crystal  space group  system  functional  volume [Å³/atom]
Hf2ZrTiO8  Pmm2  at 3 GPa  r²SCAN  11